Simulation summary

OsNaCsO$_4$ (I$\bar{4}$) / hybrid DFT (HSE06) / E$_f$ -1.30 eV per atom
FeCd2Ag (P4/mmm) / DFT-LDA / magnetic moment 0.58 μB per atom
ScZrRuCo (P4mm), +2.4% biaxial strain in the (100) plane, other dimensions held / TPSS / density of states within about 0.2 eV of the Fermi energy 0.440 states/eV per atom / average electron speed at the Fermi level 3.274 10⁵ m/s
InAl3PSb3 (R3m), -3% uniaxial strain along [11-20] / PET-OMAD-S+D3(BJ) (machine-learned potential) / strain energy E$_s$ 5.935 meV atom⁻¹ / σ$_{uniaxial}$ (tensile > 0) -2.325 GPa
In$_2$Sc$_2$S (R$\bar{3}$m) / r²SCAN+SOC / E$_f$ -1.05 eV per atom
PbMn$_3$ (P6$_3$/mmc) / DFT (r2SCAN) / magnetic moment 3.00 μB per atom
Ni$_3$RuGe$_2$ (P4mm) / PET-OMat-S (machine-learned potential) / lowest zone-center optical phonon frequency (negative if imaginary) 102.8 cm^-1
Mn3Ir (Pm-3m) / PET-OMat-S (machine-learned potential) / V/N 12.6 Å³ per atom
BaIn2Te4 (Cccm) / r²SCAN+SOC (remark: doubtful: it includes the strain energy of another functional's geometry) / E$_f$ -0.98 eV per atom
Bi$_4$Se$_3$ (R$\bar{3}$m) / GFN1-xTB (tight binding) (remark: without LO-TO splitting) / highest Γ-point phonon frequency 209 cm^-1
GaZn$_2$Pd$_4$Mg (P4/mmm) / optPBE-vdW / density of states within about 0.2 eV of the Fermi energy 0.297 states/eV per atom
Ga$_4$GeSb$_2$Se (I$\bar{4}$2m) / rVV10 / computed bandgap energy 0.00 eV